Computed values

Task: estimate the HSE06 result for YCoGe [No. 129].
Answer: mean density of states in a window of roughly ±0.4 eV centred on EF 0.306 states/eV per atom and frequency of the highest optical mode at Γ in the computed cell 265.9 cm⁻¹

Q: What does r2SCAN give for MnSnN2 [I-42d] (remark: not the ground state; doubtful: two programs disagree under PBEsol)?
A: The ΔEf is -0.13 eV/atom.

Q: What does r2SCAN give for LaCoCd5 [No. 123] (at the lattice parameters of LaCoIn5) (remark: without LO-TO splitting)?
A: The highest optical phonon frequency at Γ is 187 cm⁻¹.

Task: estimate the BLYP result for MgHfIrZn [No. 216].
Answer: ΔEf -0.64 eV/atom

Q: What does optB86b-vdW give for Ir2NiGa [No. 123]?
A: The V/N is 13.2 Å³ per atom.

Q: What does SevenNet-l3i5+D3(BJ) (machine-learned potential) give for CsKSb2O4 [No. 5] (remark: doubtful: it relaxed to a cell whose proportions differ from the given one's by over 8%)?
A: The bulk modulus K is 21 GPa.

Q: What does optB88-vdW give for moganite (silicon(IV) oxide) (+0.5% equibiaxial strain in (010))?
A: The calculated band gap is 5.80 eV.
When unstrained SiO2 (hexagonal, P3121) is measured, the band gap is 8.9 eV (direct).

Q: What does r2SCAN give for Nb4Cr [No. 87]?
A: The V/N is 16.7 Å³ per atom.

Task: estimate the PET-OMAD-S (machine-learned potential) result for MgBe2P2 [No. 164].
Answer: elastic stiffness constant C44 57.91 GPa, Poisson's ratio from the Hill-averaged bulk and shear moduli 0.192, aggregate compressional wave velocity VP 8.629 km/s, speed of sound (shear waves, polycrystal) 5.327 km/s and Debye temperature from elastic wave velocities 724.2 K

Q: What does PBEsol give for Mg5STe4 [I-4m2]?
A: The static relative permittivity is 8.0.

Q: What does PBE0 give for Cu2ZnSiO4 [C2/m]?
A: The bulk modulus K is 164 GPa.

Task: estimate the PET-OMAD-S (machine-learned potential) result for YZn2Ge [No. 123].
Answer: ΔEf -0.44 eV/atom